DFT results

According to HSE06-D3(BJ)//r2SCAN+rVV10, the ligand transfer F* + SiBr4 → Br* + SiFBr3, which hands Br to a top Mg atom (originally bonded to 5 F) on (110) surface of MgF2 (simulation cell with a 1.58 nm² cross-section parallel to the surface) (remark: r2SCAN+rVV10 missed its lab check on barriers) has an activation barrier (from the adsorbed state) of 0.70 eV, a transition-state energy (relative to the separated reactants) of -0.22 eV and a reverse barrier (from the adsorbed products) of 0.53 eV.

According to HSE06 ΔSCF on r2SCAN geometries, the copper-calcium pair (Cu(i)–Ca(Hf)) in monoclinic HfO2 (#14) (charge -3, atom: O with 2 Hf at 2.05 to 2.06 Å, 1 Cu at 2.07 Å, 1 Ca at 2.28 Å and 1 O at 2.51 Å, 2.1 Å from the defect) (remark: such values missed their lab check) has a core-level O 1s binding-energy shift (relative to the same site in the perfect crystal) of -1.40 eV and a core-level O 1s binding-energy shift (relative to the mean over O's sites in the perfect crystal) of -1.66 eV.